First-principles data

ordered Cd0.25Zn0.75Se [P-43m]
functional: HSE06
net spin moment: 0.00 μB/atom

molybdenum trioxide [P-1]
functional: r2SCANh
net spin moment: 0.00 μB/atom

BPON2 [P21]
functional: r2SCAN
net spin moment: 0.00 μB/atom

Sc3Pd2Au4 [I4/mmm]
functional: r2SCAN
net spin moment: 0.00 μB/atom

ordered Hf0.5Ti2.5Te [P-4m2]
functional: r2SCAN+rVV10
remark: the magnetic order is undecided
net spin moment: 0.00 μB/atom

Ca2Al3O6 [P63mc]
functional: HSE06
net spin moment: 0.00 μB/atom

tin arsenide [R3m]
functional: r2SCAN+rVV10
net spin moment: 0.00 μB/atom

Au2SbAsTe2 [P21]
functional: r2SCAN+rVV10
net spin moment: 0.00 μB/atom